Computed values

When Na_{i}-Pt_{Si} in c-silicon (spin magnetic moments of 0 and 1 μB in charge states +1 and 0, respectively) is calculated with DD-r2SCAN (remark: the spin is unsure; the carrier changes its orbital on the way; such barriers missed their lab check, and real ones can be far lower), the Marcus capture barrier (electron capture at charge +1) is 0.46 eV.
When Ru_{i} in monoclinic hafnium oxide (#14) (spin magnetic moments of 1 and 0 μB in charge states -1 and -2, respectively) is calculated with r²SCAN (remark: one charge is never the lowest (negative U); the host also self-traps holes; such barriers missed their lab check, and real ones can be far lower), the Marcus capture barrier (hole capture at charge -2) is 2.37 eV.